{"formula": "CsHK₂O₈Se₂", "sg": "No. 8", "xc": "r²SCAN", "mean electron mass [m_e]": 0.62}
{"formula": "CaCu₂O₄", "sg": "No. 88", "xc": "PBEsol+U", "theoretical widest gap near the Fermi level [eV]": 0.748, "theoretical gap between filled and empty levels [eV]": 0.748}